[r2SCAN+U+rVV10] Br6Sr2V (C2/m, no. 12), temperature: 300 (remark: without scattering by spins): lattice thermal conductivity κl along the highest-conductivity direction at 300 K, calculated using r²SCAN+U with a dispersion correction = 2.5 W m-1 K-1, κl,avg (300 K, isotopically pure, BTE, r²SCAN+U) = 1.79 W m-1 K-1, lattice thermal conductivity along the a axis at 300 K from the Boltzmann transport equation with r2SCAN+U = 1.47 W m-1 K-1, b-axis κL at 300 K from the phonon BTE with r2SCAN+U = 2.53 W m-1 K-1, lattice thermal conductivity along the c axis at 300 K (BTE, r2SCAN+U) = 1.36 W m-1 K-1